First-principles data

[r2SCAN+rVV10] monoclinic TlHPO3 (space group P21/c): bulk modulus = 26 GPa
[r²SCAN] orthorhombic Sc2Pd5Ag (space group Pbam): bulk modulus = 151 GPa
[r²SCAN] tetragonal Co8Ge (space group I4/mmm): bulk modulus = 191 GPa
[r2SCAN+rVV10] monoclinic AgGe3Te4 (space group Pm): bulk modulus = 46 GPa
[r²SCAN] cubic Mn2PdS4 (space group Fd-3m): bulk modulus = 81 GPa
[r²SCAN] Ni2TiSi (space group Fm-3m): bulk modulus = 208 GPa
[PBEsol] ZrMnSi2 (space group Immm): bulk modulus = 177 GPa
[r²SCAN] rhombohedral Sr2Zr7O16 (space group R-3): bulk modulus = 187 GPa
[r²SCAN] monoclinic Sc4ZrO (space group C2/c): bulk modulus = 84 GPa
[r²SCAN] triclinic YZr4O9 (space group P1): bulk modulus = 191 GPa
[r2SCAN+U] CoSn(PO4)2 (space group P21/m): bulk modulus = 51 GPa
[r²SCAN] orthorhombic La2Pt4Cu3 (space group Cmce): bulk modulus = 132 GPa
[r2SCAN+rVV10] FeB-type ZrGe: bulk modulus = 136 GPa
[r²SCAN] cubic Sr3Ni4In4 (space group I-43m): bulk modulus = 66 GPa
[r2SCAN+U] rhombohedral La2ZnNiO6 (space group R-3): bulk modulus = 175 GPa
[r²SCAN] Ca3Ga2Si2 (space group Immm): bulk modulus = 55 GPa
[r2SCAN+U] trigonal Rb6Mn3Cl14 (space group P3): bulk modulus = 9 GPa
[r2SCAN+rVV10] tetragonal YBi2O4Br (space group P4/mmm): bulk modulus = 79 GPa
[r²SCAN] tetragonal MnCu (space group P4/mmm): bulk modulus = 116 GPa
[r²SCAN] rhombohedral ScSbO3 (space group R3m): bulk modulus = 88 GPa
[r²SCAN] monoclinic Sc6Se5 (space group C2/m): bulk modulus = 78 GPa
[r²SCAN] Th2Pd2In (space group P4/mbm): bulk modulus = 107 GPa
[r2SCAN+rVV10] tetragonal Li2ZnSnSe4 (space group I-4): bulk modulus = 38 GPa
[r²SCAN] Fe2Pt5 (space group C2/c): bulk modulus = 231 GPa
[r²SCAN] PdAsS (space group P213): bulk modulus = 110 GPa
[r²SCAN] tetragonal Y4Pd3Al16 (space group P4/mmm): bulk modulus = 97 GPa
[r²SCAN] orthorhombic CdZnSb2 (space group P212121): bulk modulus = 48 GPa
[r²SCAN] SrMg5O6 (space group C2/m): bulk modulus = 142 GPa
[r²SCAN] orthorhombic ScOs3B4 (space group Cmcm): bulk modulus = 307 GPa
[r2SCAN+rVV10] orthorhombic La3Sb2O (space group Pnma): bulk modulus = 60 GPa
[PBEsol] orthorhombic TaPt (space group Pmma): bulk modulus = 270 GPa
[r2SCAN+rVV10] trigonal Pt7Au2 (space group P-31m): bulk modulus = 257 GPa